First-principles data

BaZrF6 (Fm-3m, no. 225) was studied in HSE06+BSE, where its binding energy of the lowest direct exciton equals 3.874 eV, its energy of the lowest bright exciton equals 6.316 eV, its onset of strong absorption (10 per μm) equals 6.701 eV, its reflectance at 589 nm equals 3.350 % and its refractive index at 589 nm equals 1.448.

Within HSE06, Y10CdAg (Cmmm, no. 65) (remark: doubtful: it includes the strain energy of another functional's geometry) is found to have an energy relative to the I4/mmm order of -0.503 meV/atom.

FePd6Ni (P4/mmm, no. 123) was studied in MACE-MPA-0 (machine-learned potential), where its shear modulus (Hill average) equals 69.72 GPa, its Young's modulus (Hill average) equals 183.6 GPa, its elastic constant C11 equals 223.0 GPa, its elastic constant C12 equals 140.0 GPa, its elastic constant C13 equals 140.0 GPa and its elastic constant C33 equals 219.5 GPa.

SrAg2SeTe (P3m1) was studied in rev-vdW-DF2, where its bulk modulus equals 46 GPa.

Within HSE06, BaSn2Te3 (P-3m1, no. 164) (+1.2% uniaxial deformation along [0001]) is found to have a volume of 36 Å³/atom.

Within EAM (force field), Fe2Pd2Ni3 (C2/m, no. 12) (remark: without LO-TO splitting) is found to have a top optical phonon of 249 cm-1.

Within r2SCAN, CsNaBr2 (P4/nmm, no. 129) (+1.5% biaxial strain parallel to (001)) is found to have an energy relative to the unstrained cell of 1.818 meV/atom and a mean in-plane stress, positive in tension of 0.521 GPa.

Within HSE06, GaBr2 (C2/m) is found to have a calculated smallest direct gap of 3.511 eV.